transition-state theory on ωB97M-V//r2SCAN+rVV10 run on methylated amorphous SiO₂ with 2.8 × 10¹⁴ Si-CH₃/cm² and 1.4 × 10¹⁴ OH/cm² (SiOCH model), bis(2,4-dimethylpentadienyl)ruthenium adsorbed on a full inhibitor layer of bis(dimethylamino)dimethylsilane (bound by SiMe2(NMe2)2 + H* → SiC4H12N* + C2H7N; 0.7 per nm²), 1.45 nm² surface unit cell, gas-phase pressure of 10 Pa (remark: not checked against measurements; one patch of a glass that a learned potential made; the slab may have a lower form; with estimated vibrations) finished: log10 of the equilibrium fractional coverage by the intact molecule, ignoring reactions (250 °C) = -7.9